DFT results

K2CuVS4 (Fddd), temperature: 300 K by r2SCAN+rVV10 => phonon frequency below which 50% of the heat is carried 47 cm-1, phonon frequency below which 90% of the heat is carried 155 cm-1